* ordered MoTe0.25Se0.25S1.5, ultrathin sheet: HSE03 (remark: doubtful: it includes the strain energy of another functional's geometry) energy of mixing from Mo2SeS3 and Mo2TeS3 as such sheets 1.637 meV/atom